crystal & system & functional & remark & result \\
\hline
Mg at the Σ5 (210)[001] symmetric tilt grain boundary in fcc Cu & solute in place of Cu, solute density per area 3.5 nm⁻² & LAK + Landauer transport & the same calculation in r2SCAN missed its lab check on pure metals' clean boundaries; may not be converged & segregation-induced change in GB specific resistance 0.038 fΩ m²; specific resistance 0.183 fΩ m²; electron reflection coefficient R (mean) 17.4 %; Landauer G/A 0.9536 ×10¹⁵ S/m² \\
Cu-doped Σ9 (221)[1$\bar{1}$0] symmetric tilt grain boundary in fcc Rh & solute in place of Rh, solute density per area 2.31 nm⁻² & LAK + Landauer transport & the same calculation in r2SCAN missed its lab check on pure metals' clean boundaries; may not be converged & segregation-induced change in GB specific resistance 0.088 fΩ m²; specific resistance 0.485 fΩ m²; electron reflection coefficient R (mean) 52.5 %; Landauer G/A 1.082 ×10¹⁵ S/m² \\
Sn on the Ru site at the Σ3 (112)[1$\bar{1}$0] symmetric tilt grain boundary of CsCl-type RuAl & 2.29 solute atoms/nm² & PBEsol + Landauer transport & the same calculation in r2SCAN missed its lab check on pure metals' clean boundaries; may not be converged & segregation-induced change in GB specific resistance 0.59 fΩ m²; specific resistance 1.21 fΩ m²; electron reflection coefficient R (mean) 62.4 %; Landauer G/A 0.5145 ×10¹⁵ S/m² \\
Si substituting for Co at the Σ11 (113)[1-10] symmetric tilt grain boundary in fluorite CoSi2 & 1.07 solute atoms per nm² & PBEsol + Landauer transport & the same calculation in r2SCAN missed its lab check on pure metals' clean boundaries; the solute hardly binds there; the solute's site lies off the boundary plane; may not be converged & segregation-induced change in GB specific resistance 0.050 fΩ m²; specific resistance 1.92 fΩ m²; electron reflection coefficient R (mean) 60.9 %; Landauer G/A 0.3169 ×10¹⁵ S/m² \\
S at the Σ3 (112)[1-10] symmetric tilt grain boundary in fcc Ir & substituting for Ir, 5.52 solute atoms per nm² & LAK + Landauer transport & the same calculation in r2SCAN missed its lab check on pure metals' clean boundaries; may not be converged & segregation-induced change in GB specific resistance 0.241 fΩ m²; specific resistance 0.844 fΩ m²; electron reflection coefficient R (mean) 62.4 %; Landauer G/A 0.7393 ×10¹⁵ S/m² \\
O impurity on an interstitial site at the 35.4° Σ27 (1 $\bar{4}$ 1)/($\bar{1}$1 $\bar{4}$ 5) asymmetric boundary in bcc Mo & MLFF-screened site, rank 1 out of 87 counting from the most stable, areal solute concentration 0.79 atoms/nm² & PBEsol + Landauer transport & the same calculation in r2SCAN missed its lab check on pure metals' clean boundaries; the solute changed the boundary's structure & segregation-induced change in GB specific resistance 0.027 fΩ m²; specific resistance 0.935 fΩ m²; average probability that an electron coming from the (1 $\bar{4}$ 1) grain is reflected 54.4 %; average probability that an electron coming from the ($\bar{1}$1 $\bar{4}$ 5) grain is reflected 53.8 %; Landauer G/A 0.5783 ×10¹⁵ S/m² \\
P on the Ni site at the Σ3 (111)[1$\bar{1}$0] symmetric tilt grain boundary of CsCl-type NiAl & 7.04 solute atoms/nm² & PBEsol + Landauer transport & the same calculation in r2SCAN missed its lab check on pure metals' clean boundaries; the solute changed the boundary's structure; may not be converged & segregation-induced change in GB specific resistance 0.288 fΩ m²; specific resistance 0.968 fΩ m²; electron reflection coefficient R (mean) 51.2 %; Landauer G/A 0.5288 ×10¹⁵ S/m² \\
Si substituting for Mo at the asymmetric 60° grain boundary (-9 3 4)/(-5 -1 20) in C11b MoSi2 & most stable configuration found, antisite areal density 1.66 nm⁻² & LAK + Landauer transport & the same calculation in r2SCAN missed its lab check on pure metals' clean boundaries; includes any change in the boundary's own structure; sensitive to the cell, as the crystal has few channels; may not be converged & segregation-induced change in GB specific resistance 102.3 fΩ m² \\
interstitial carbon impurity at the 31° asymmetrical ($\bar{5}$ $\bar{3}$ 4)/($\bar{3}$ 2 1) boundary in CuAl$_{2}$ (θ phase) & MLFF-screened site, rank 50 out of 95 counting from the most stable, areal solute concentration 0.91 atoms/nm² & r²SCAN + Landauer transport & this method missed its lab check on pure metals' clean boundaries & segregation-induced change in GB specific resistance 0.124 fΩ m²; specific resistance 1.12 fΩ m²; average probability that an electron coming from the ($\bar{5}$ $\bar{3}$ 4) grain is reflected 52.3 %; average probability that an electron coming from the ($\bar{3}$ 2 1) grain is reflected 50.8 %; Landauer G/A 0.4590 ×10¹⁵ S/m² \\
S occupying Si sites at the (113) twin plane in C54 TiSi$_{2}$ & areal solute density 1.4 atoms/nm², lattice parameters ordered a < b < c & LAK + Landauer transport & the same calculation in r2SCAN missed its lab check on pure metals' clean boundaries; may not be converged & segregation-induced change in GB specific resistance 0.38 fΩ m²; specific resistance 2.04 fΩ m²; electron reflection coefficient R (mean) 55.3 %; Landauer G/A 0.2707 ×10¹⁵ S/m² \\
O solute at an asymmetric (10 $\bar{6}$ $\bar{4}$ 1)/(8 $\bar{6}$ $\bar{2}$ $\bar{9}$) boundary (θ = 70°) in HCP Ru & energetically lowest configuration sampled, 3.97 solute atoms per square nanometre & r²SCAN + Landauer transport & this method missed its lab check on pure metals' clean boundaries; the solute changed the boundary's structure; a lower structure may exist & segregation-induced change in GB specific resistance 0.123 fΩ m²; specific resistance 0.882 fΩ m²; average probability that an electron coming from the (10 $\bar{6}$ $\bar{4}$ 1) grain is reflected 55.5 %; average probability that an electron coming from the (8 $\bar{6}$ $\bar{2}$ $\bar{9}$) grain is reflected 60.9 %; Landauer G/A 0.6596 ×10¹⁵ S/m² \\
Σ5 (210)[001] symmetric tilt grain boundary in L1_2-type Al$_{3}$Sc doped with interstitial hydrogen & 2.68 solute atoms/nm² & LAK + Landauer transport & the same calculation in r2SCAN missed its lab check on pure metals' clean boundaries; may not be converged & segregation-induced change in GB specific resistance 0.24 fΩ m²; specific resistance 1.80 fΩ m²; electron reflection coefficient R (mean) 50.9 %; Landauer G/A 0.2822 ×10¹⁵ S/m² \\